| formula | space group | case | theory | remark | result |
|---|---|---|---|---|---|
| ReSeTe | P-6m2 | on the lattice of WSeTe | rev-vdW-DF2 | - | density of states within about 0.2 eV of the Fermi level 0.904 states/eV per atom; spin polarisation near the Fermi level 8.55 %; largest spin moment on one atom 0.414 μB |
| LiGaS2 | R-3m | - | DFT-PBE | - | bulk modulus 57 GPa |
| Bi<sub>2</sub>Sb<sub>2</sub>Se<sub>3</sub>Te<sub>3</sub> | - | two-dimensional (2D) nanosheet, +0.8% biaxial strain in its plane | DFT-PBEsol | - | ionization energy 5.41 eV |
| intermetallic Co<sub>2</sub>PdPtNi<sub>2</sub> | P3m1, #156 | -0.8% uniaxial strain along [0001] | r2SCAN+rVV10 | - | density of states within about 0.2 eV of the Fermi level 1.015 states/eV per atom; spin polarisation near the Fermi level -71.54 %; largest spin moment on one atom 2.091 μB |
| CdMgSSe | P3m1, #156 | - | DFT-r2SCAN | - | mean electron mass 0.19 m_e |
| HPTe3 | R-3 | - | vdW-DF-cx | - | density of states within about 0.2 eV of the Fermi level 0.482 states/eV per atom |
| Rb2K4Fe2O5 | C2/m | - | PBE+U | - | net moment 0.00 μB/atom |
| MgO | - | sheet | WC | - | highest zone-centre vibration of the computed cell 641.7 cm⁻¹ |
| Ge<sub>3</sub>Si<sub>7</sub> | Cm, #8 | - | SevenNet-0 (machine-learned potential) | - | lowest optical phonon at the zone centre (negative if imaginary) 95.52 cm⁻¹ |
| HgZnS2 | P3m1 | - | GLLB-SC | - | hole mass (harmonic mean over directions) 0.443 m_e |
| GaIn<sub>3</sub>Se<sub>2</sub>Te<sub>2</sub> | Cm, #8 | -1.5% uniaxial strain along [100] | vdW-DF-cx | doubtful: the gap is so narrow that the bands may be crossed or inverted | computed band gap 0.10 eV |
| intermetallic IrAgCdSn | P2<sub>1</sub>, #4 | +1.6% biaxial strain in the (100) plane | DFT-PBE | - | lattice constant a 5.170 Å; lattice constant b 5.464 Å; lattice constant c 5.631 Å; density 11.22 g/cm³; mean distance to the nearest neighbour 2.731 Å; shortest distance from Ag to its first shell of neighbours 2.765 Å |
| KYF4 | R-3m | - | DFT-PBE | - | shear modulus (Hill average) 26.42 GPa; Young's modulus (Hill average) 67.23 GPa; elastic constant C11 97.08 GPa; elastic constant C12 44.99 GPa; elastic constant C13 25.24 GPa |
| niobium diselenide | - | two-dimensional (2D) nanosheet, -0.75% biaxial strain in its plane | GFN1-xTB (tight binding) | - | density of states within about 0.2 eV of the Fermi level 1.617 states/eV per atom; energy relative to the unstrained cell 0.582 meV/atom; mean in-plane stress, positive in tension -0.343 N/m |
| gallium telluride | - | two-dimensional (2D) nanosheet, +2% uniaxial strain in its plane, at right angles to a shortest lattice vector | PBEsol+D3(BJ) | - | electron affinity 3.66 eV |
| GaAl2As2Sb | P3m1 | - | DFT-PBEsol | - | volume 24.8 Å³/atom |
| hafnium(IV) nitride | I-43d, #220 | - | PET-MAD-S 1.6 (machine-learned potential) | - | volume 15.5 Å³/atom |
| silicon carbide | P-6m2, #187 | - | DFT (LDA) | doubtful: it includes the strain energy of another functional's geometry | energy relative to the zinc blende structure 1281 meV/atom |
| Pb<sub>3</sub>SSnTe<sub>3</sub> | P4/mmm, #123 | - | DFT-PBEsol | - | volume 31.0 Å³/atom |
| potassium hexachlorostannate | P2<sub>1</sub>/c, #14 | - | PET-OMAD-S (machine-learned potential) | - | energy relative to the P4/mnc structure -4.08 meV/atom |
| terbium cobalt boride TbCoB<sub>4</sub> | Pbam, #55 | - | DFT-PBE | - | volume 9.5 Å³/atom |
| InAl2Sb3 | I-4m2 | - | DFT-PBEsol | - | energy of formation -0.09 eV/atom |
| SSeZn<sub>2</sub> | P3m1, #156 | +2% biaxial strain in the (11-20) plane | PET-OMat-S (machine-learned potential) | - | volume 22.5 Å³/atom |
| Co<sub>2</sub>SSe | P4mm, #99 | - | SevenNet-l3i5 (machine-learned potential) | doubtful: it includes the strain energy of another functional's geometry | energy of formation -0.37 eV/atom |